## CaSe in R3m
evGW0@r2SCAN results
calculated smallest direct gap: 4.742 eV
experiment: CaSe (phase not stated): smallest direct gap = 4.9 eV (2 K, at X)

## InAl₂N₃ in P3m1
MN15-L results
calculated smallest direct gap: 1.235 eV

## strontium scandate (SrSc₂O₄) in Fd-3m
DFT-PBEsol results
calculated smallest direct gap: 3.947 eV

## ordered Sc₀.₄In₀.₂Al₀.₄N in R-3m
DFT-HSE06 results
calculated smallest direct gap: 2.861 eV

## ordered In₀.₆Al₀.₄P₀.₈Sb₀.₂ in R3m, +1.5% biaxial strain in the (0001) plane
DFT-HSE06 results
calculated smallest direct gap: 0.307 eV
energy relative to the unstrained cell: 4.927 meV/atom
mean in-plane stress, positive in tension: 2.056 GPa

## ordered Sc₀.₆₂₅In₀.₃₇₅N in Pmmm
r2SCAN0 results
calculated smallest direct gap: 2.832 eV

## elemental fluorine (F) in Cmce, at 3 GPa
r2SCAN+D3(BJ) results
calculated smallest direct gap: 3.723 eV

## ZnTeO4 in P2/c
DD-PBE0+SOC results
calculated smallest direct gap: 3.834 eV